Simulation summary

Calculations on an O atom (bonded to 2 Ga and 1 Zn; 3.86 Å from the defect) at interstitial H (charge -1; as a hydroxyl; nearest metals Zn at 2.6 Å, In at 2.8 Å, Ga at 2.9 Å, Ga at 2.9 Å and In at 3.1 Å) in low-density a-InGaZnO<sub>4</sub> model with ρ = 5.53 g·cm⁻³ with r2SCAN (remark: not checked against measurements; a learned potential made the glass; it may ionize in a larger cell; metals trap two of the electrons, and in HSE06 such forms are almost never as stable as charge +1; without the cell's charged background, about 0.2 eV higher per unit of positive charge; with the core hole its sign may differ) yield an initial-state O 1s binding-energy shift (relative to its element's mean in the defect-free film) of 0.09 eV and an initial-state O 1s binding-energy shift (relative to the same atom without the defect) of -0.20 eV.